K2CuPbN6O12 [Fmmm], neutral vacant K site, 44 atoms per supercell by DFT-HSE06 -> total spin moment per cell 3 μ_B
Ga6N2P3As [P3m1], neutral vacant N site (site 1 of 2), 36 atoms per supercell by r2SCAN+D3(BJ)-ATM (remark: doubtful) -> total spin moment per cell 0.471 μ_B, largest on-site spin moment 0.036 μ_B